We ran DFT-r2SCAN on AgReCl₆ (space group R3̄) and found that its mean Bader basin volume (Ag) is 18.6 Å³, its mean Bader basin volume (Re) is 12.6 Å³ and its mean Bader basin volume (Cl) is 26.2 Å³.
When La₂AgTe₄ (space group P2₁/m) is calculated with r²SCAN+rVV10, the mean Bader basin volume (Ag) is 20.9 Å³, the mean Bader basin volume (La) is 23.5 Å³ and the mean Bader basin volume (Te) is 37.8 Å³.
We ran DFT-r2SCAN on ZrTaNb₂Co₂ (space group Fmm2) and found that its mean Bader basin volume (Zr) is 14.2 Å³, its mean Bader basin volume (Ta) is 18.2 Å³, its mean Bader basin volume (Nb) is 16.6 Å³ and its mean Bader basin volume (Co) is 15.1 Å³.
When La8In2Al (space group C2/m) is calculated with DFT-r2SCAN, the mean Bader basin volume (La) is 30.8 Å³, the mean Bader basin volume (In) is 40.5 Å³ and the mean Bader basin volume (Al) is 36.9 Å³.
We ran DFT-r2SCAN on Gd₃BiO₄Cl₄ (space group Amm2) and found that its mean Bader basin volume (Gd) is 15.1 Å³, its mean Bader basin volume (Bi) is 18.6 Å³, its mean Bader basin volume (O) is 12.0 Å³ and its mean Bader basin volume (Cl) is 25.7 Å³.
We ran r²SCAN+rVV10 on Tl₂BaThI₈ (space group P2/m) and found that its mean Bader basin volume (Tl) is 34.1 Å³, its mean Bader basin volume (Ba) is 30.3 Å³, its mean Bader basin volume (Th) is 23.1 Å³ and its mean Bader basin volume (I) is 55.7 Å³.
When Ba₃Au₂Sn₃ (space group Cmcm) is calculated with DFT-r2SCAN, the mean Bader basin volume (Ba) is 29.9 Å³, the mean Bader basin volume (Au) is 33.2 Å³ and the mean Bader basin volume (Sn) is 37.8 Å³.
When Sr₅Ge₂P (space group I4/mcm) is calculated with DFT-r2SCAN, the mean Bader basin volume (Sr) is 22.8 Å³, the mean Bader basin volume (Ge) is 40.4 Å³ and the mean Bader basin volume (P) is 48.2 Å³.
We ran r²SCAN+U on Li₂VF₆ (space group P4₂/mnm) and found that its mean Bader basin volume (Li) is 2.9 Å³, its mean Bader basin volume (V) is 6.4 Å³ and its mean Bader basin volume (F) is 13.4 Å³.
When Ba₂ZnTaO₆ (space group Fm3̄m) is calculated with DFT-r2SCAN, the mean Bader basin volume (Ba) is 21.3 Å³, the mean Bader basin volume (Zn) is 8.4 Å³, the mean Bader basin volume (Ta) is 8.8 Å³ and the mean Bader basin volume (O) is 12.7 Å³.
When Y₁₂Co₅In (space group Immm) is calculated with DFT-r2SCAN, the mean Bader basin volume (Y) is 20.6 Å³, the mean Bader basin volume (Co) is 28.3 Å³ and the mean Bader basin volume (In) is 46.7 Å³.
When Ru5PdGa6 (space group Immm) is calculated with DFT-r2SCAN, the mean Bader basin volume (Ru) is 16.3 Å³, the mean Bader basin volume (Pd) is 16.0 Å³ and the mean Bader basin volume (Ga) is 10.9 Å³.
We ran DFT-r2SCAN on LaBS₃ (space group P2₁/m) and found that its mean Bader basin volume (La) is 21.3 Å³, its mean Bader basin volume (B) is 4.3 Å³ and its mean Bader basin volume (S) is 28.1 Å³.
We ran DFT-r2SCAN on Mg2PtAg (space group Fm-3m) and found that its mean Bader basin volume (Mg) is 5.6 Å³, its mean Bader basin volume (Pt) is 31.7 Å³ and its mean Bader basin volume (Ag) is 23.4 Å³.
We ran DFT-r2SCAN on Zr₅CoSb₃ (space group P6₃/mcm) and found that its mean Bader basin volume (Zr) is 16.1 Å³, its mean Bader basin volume (Co) is 18.4 Å³ and its mean Bader basin volume (Sb) is 29.2 Å³.
When Au₈Zn₂Ge (space group Cm) is calculated with DFT-r2SCAN, the mean Bader basin volume (Au) is 19.1 Å³, the mean Bader basin volume (Zn) is 11.6 Å³ and the mean Bader basin volume (Ge) is 15.2 Å³.
We ran DFT-r2SCAN on Ag₆Zn₃Al (space group P2₁/m) and found that its mean Bader basin volume (Ag) is 18.2 Å³, its mean Bader basin volume (Zn) is 13.5 Å³ and its mean Bader basin volume (Al) is 10.7 Å³.
We ran DFT-r2SCAN on Sc₃PtAl₃Sn₂ (space group P6̄2m) and found that its mean Bader basin volume (Sc) is 12.2 Å³, its mean Bader basin volume (Pt) is 36.7 Å³, its mean Bader basin volume (Al) is 10.6 Å³ and its mean Bader basin volume (Sn) is 35.5 Å³.
When Sc4RhAl (space group F-43m) is calculated with DFT-r2SCAN, the mean Bader basin volume (Sc) is 14.8 Å³, the mean Bader basin volume (Rh) is 33.8 Å³ and the mean Bader basin volume (Al) is 30.4 Å³.
We ran DFT-r2SCAN on PtCuZn₂ (space group I4/mmm) and found that its mean Bader basin volume (Pt) is 19.5 Å³, its mean Bader basin volume (Cu) is 11.6 Å³ and its mean Bader basin volume (Zn) is 11.2 Å³.
When Ba₄NTe (space group C2/c) is calculated with r²SCAN+rVV10, the mean Bader basin volume (Ba) is 49.1 Å³, the mean Bader basin volume (N) is 23.0 Å³ and the mean Bader basin volume (Te) is 55.0 Å³.
When Ra2ScUO6 (space group Fm-3m) is calculated with r²SCAN+U, the mean Bader basin volume (Ra) is 25.6 Å³, the mean Bader basin volume (Sc) is 8.5 Å³, the mean Bader basin volume (U) is 14.7 Å³ and the mean Bader basin volume (O) is 14.1 Å³.
When KVTeO₆ (space group P3̄1c) is calculated with DFT-r2SCAN, the mean Bader basin volume (K) is 20.7 Å³, the mean Bader basin volume (V) is 6.3 Å³, the mean Bader basin volume (Te) is 8.8 Å³ and the mean Bader basin volume (O) is 15.8 Å³.
We ran DFT-r2SCAN on Na2YCuF8 (space group P-1) and found that its mean Bader basin volume (Na) is 8.2 Å³, its mean Bader basin volume (Y) is 12.6 Å³, its mean Bader basin volume (Cu) is 9.3 Å³ and its mean Bader basin volume (F) is 15.8 Å³.